According to r²SCAN+rVV10, a shorted capacitor of tetragonal (P4mm) PbTiO3 (001) between Cu(001) electrodes (17 cation planes thick, ending in PbO, fcc Cu strained to fit the film, abrupt single-domain model, planes counted from the interface that the polarization points away from) (remark: not checked against measurements; the electrode is strained by up to 8.7%) has an out-of-plane polar cation-anion offset in cation plane 13 of 0.37 Å, an out-of-plane polar cation-anion offset in cation plane 14 of 0.28 Å, an out-of-plane polar cation-anion offset in cation plane 15 of 0.37 Å, an out-of-plane polar cation-anion offset in cation plane 16 of 0.29 Å and an out-of-plane polar cation-anion offset in cation plane 17 of 0.34 Å.
At the r²SCAN+rVV10 level, a tetragonal BaTiO3(001) thin film (space group P4mm) with iridium (001) top and bottom electrodes shorted together (16 cation planes thick, ending in TiO2 below and BaO above, fcc Ir strained to fit the film, abrupt single-domain model, polarized away from the top interface, planes counted from the interface that the polarization points away from) (remark: not checked against measurements) shows an out-of-plane polar cation-anion offset in cation plane 13 of 0.08 Å, an out-of-plane polar cation-anion offset in cation plane 14 of 0.09 Å, an out-of-plane polar cation-anion offset in cation plane 15 of 0.05 Å and an out-of-plane polar cation-anion offset in cation plane 16 of 0.12 Å.
According to r²SCAN+rVV10, a short-circuited capacitor of tetragonal P4mm PbTiO3(001) with Ru-terminated RuAl(001) electrodes (film: 17 cation layers, termination: PbO, electrodes: RuAl (CsCl prototype) strained to the film, model: abrupt single-domain, layer order: interface to interface in the direction of P) (remark: not checked against measurements; the electrode is strained by up to 8.0%) has an out-of-plane polar cation-anion offset in cation plane 13 of 0.50 Å, an out-of-plane polar cation-anion offset in cation plane 14 of 0.36 Å, an out-of-plane polar cation-anion offset in cation plane 15 of 0.50 Å, an out-of-plane polar cation-anion offset in cation plane 16 of 0.37 Å and an out-of-plane polar cation-anion offset in cation plane 17 of 0.47 Å.
At the r²SCAN+rVV10 level, a tetragonal PbTiO3(001) thin film (space group P4mm) with chromium (001) top and bottom electrodes shorted together (17 cation planes thick, ending in PbO, bcc Cr strained to fit the film, abrupt single-domain model, planes counted from the interface that the polarization points away from) (remark: not checked against measurements) shows an out-of-plane polar cation-anion offset in cation plane 13 of 0.47 Å, an out-of-plane polar cation-anion offset in cation plane 14 of 0.34 Å, an out-of-plane polar cation-anion offset in cation plane 15 of 0.42 Å, an out-of-plane polar cation-anion offset in cation plane 16 of 0.38 Å and an out-of-plane polar cation-anion offset in cation plane 17 of 0.03 Å.
At the r²SCAN+rVV10 level, a shorted capacitor of tetragonal (P4mm) PbTiO3 (001) between Ir-ended IrAl(001) electrodes (16 cation planes thick, ending in TiO2 below and PbO above, CsCl-type IrAl strained to fit the film, abrupt single-domain model, polarized away from the top interface, planes counted from the interface that the polarization points away from) (remark: not checked against measurements; the electrode is strained by up to 8.3%) shows an out-of-plane polar cation-anion offset in cation plane 13 of 0.38 Å, an out-of-plane polar cation-anion offset in cation plane 14 of 0.29 Å, an out-of-plane polar cation-anion offset in cation plane 15 of 0.32 Å and an out-of-plane polar cation-anion offset in cation plane 16 of 0.31 Å.
At the r²SCAN+rVV10 level, a short-circuited thin-film capacitor of (001)-oriented P4mm PbTiO3 contacted by the IrO2 planes of two SrIrO3(001) electrodes (17 cation planes thick, ending in PbO, cubic perovskite SrIrO3 strained to fit the film, abrupt single-domain model, planes counted from the interface that the polarization points away from) (remark: not checked against measurements) shows an out-of-plane polar cation-anion offset in cation plane 13 of 0.36 Å, an out-of-plane polar cation-anion offset in cation plane 14 of 0.28 Å, an out-of-plane polar cation-anion offset in cation plane 15 of 0.35 Å, an out-of-plane polar cation-anion offset in cation plane 16 of 0.28 Å and an out-of-plane polar cation-anion offset in cation plane 17 of 0.29 Å.
According to r²SCAN+rVV10, a tetragonal BaTiO3(001) thin film (space group P4mm) with platinum (001) top and bottom electrodes shorted together (13 cation planes thick, ending in BaO, fcc Pt strained to fit the film, abrupt single-domain model, planes counted from the interface that the polarization points away from) (remark: not checked against measurements) has an out-of-plane polar cation-anion offset in cation plane 13 of 0.19 Å.
According to r²SCAN+rVV10, a short-circuited capacitor of tetragonal P4mm KNbO3(001) with Ni-terminated NiAl(001) electrodes (film: 17 cation layers, termination: KO, electrodes: NiAl (CsCl prototype) strained to the film, model: abrupt single-domain, layer order: interface to interface in the direction of P) (remark: not checked against measurements) has an out-of-plane polar cation-anion offset in cation plane 13 of 0.06 Å, an out-of-plane polar cation-anion offset in cation plane 14 of 0.11 Å, an out-of-plane polar cation-anion offset in cation plane 15 of 0.04 Å, an out-of-plane polar cation-anion offset in cation plane 16 of 0.12 Å and an out-of-plane polar cation-anion offset in cation plane 17 of -0.20 Å.